DFT-PBEsol run on trigonal Ga₄Al₃BN₄As₄ (P3m1, no. 156) finished: D(E) averaged from about 0.4 eV below to about 0.4 eV above E_F = 0.124 states/eV per atom, formation energy referenced to the P3m1 phases of GaAlNAs and GaBNAs = 34.46 meV atom⁻¹